DFT-PBE predicts that SrEuAl8 (space group Cmmm) (-3% biaxial strain in the (001) plane) has a maximum spin magnetic moment on a single atom of 6.536 μ_B, an energy difference ΔE with respect to the unstrained lattice of 15.06 meV atom⁻¹ and an average in-plane stress (tensile positive) of -3.784 GPa.